Calculated properties

Crystal	Symmetry	Theory	Remark	Energy of formation [eV per atom]
tetragonal VTaSe5	I4mm, no. 107	MACE-MPA-0 (machine-learned potential)	-	-0.3
GaInN2	P4/mmm	PBEsol	-	0.1
trigonal Sn2Si4C5Ge	P3m1, no. 156	PBE	doubtful: it includes the strain energy of another functional's geometry	0.2
tetragonal Sn4Fe4Ta5	I4/m, no. 87	PBE	-	0.1
cubic NbTaK2O6	Fm-3m, no. 225	MACE-MPA-0 (machine-learned potential)	-	-2.7
AlInO3	R-3	WC	-	-2.3
trigonal Ni2Zr4P5	P-3m1, no. 164	PBE	-	-1.2
orthorhombic TaScCa2O6	Amm2, no. 38	PBE	-	-3.1
GeSiC2	P3m1	rSCAN	-	0.0
monoclinic GeSi7C8	Cm, no. 8	SevenNet-0 (machine-learned potential)	-	-0.2
InGaSeTe	C2	rSCAN	doubtful: it includes the strain energy of another functional's geometry	-0.4
tetragonal Pb2BiKO6	I-42m, no. 121	r²SCAN+rVV10	-	-1.2